First-principles data

compound & system & theory & remark & electron affinity [eV] \\
\hline
InSbSeTe2 & freestanding sheet, ε_biax = +1% in plane & DFT (LDA) & doubtful & 5.1 \\
ZrNCl & sheet, +1.5% uniaxial strain in its plane, at right angles to a shortest lattice vector, other dimensions held & PBE0@PBE & - & 4.0 \\
GaSbSe2Te & freestanding sheet, ε_biax = +3% in plane & DFT (LDA) & doubtful & 5.4 \\
CdBr2 & freestanding sheet & RPBE & - & 4.1 \\
WS2 & freestanding sheet, uniaxial ΔL/L0 = +0.8% along the in-plane direction orthogonal to a shortest lattice vector & DFT-PBEsol & - & 3.9 \\
BiAsSeTe2 & freestanding sheet & HSE03 & doubtful & 4.5 \\
Mo2SeS3 & freestanding sheet, ε_biax = -1.6% in plane & DFT (r2SCAN) & doubtful & 3.7 \\
WMoTe4 & freestanding sheet, ε_biax = +0.75% in plane & DFT (LDA) & - & 3.9 \\
WSSe & freestanding sheet, ε_biax = +2% in plane & SCAN & doubtful & 4.5 \\
GaBiSe2Te & freestanding sheet, at the lattice parameters of BiSbSe2Te & DFT-PBE & doubtful & 5.6 \\
NiCdCl4 & freestanding sheet & r2SCAN+rVV10 & - & 5.1 \\
Bi2Te2S & freestanding sheet, uniaxial strain εxx = +2.4%, x ∥ shortest lattice vector & DFT-PBE & - & 4.7 \\
GeSe & freestanding sheet, ε_biax = +3.2% in plane & DFT-PBEsol & - & 3.7 \\
MoW2Te2SSe3 & freestanding sheet, ε_biax = -1.5% in plane & DFT-PBE & doubtful & 3.5 \\
MoS2 & freestanding sheet, ε_biax = +3.6% in plane & HSE06@PBE & - & 4.5 \\
PtS2 & freestanding sheet & DFT-PBEsol & - & 4.5 \\